{"formula": "CaIr₂O₆", "sg": "Pnma", "xc": "DFT-r2SCAN", "Ca-site Vzz [×10²¹ V/m²]": 0.96, "EFG asymmetry (Ca)": 0.52, "size of the Ca NMR quadrupolar coupling CQ [MHz]": 0.949, "frequency of the uppermost Ca NQR line [MHz]": 0.198}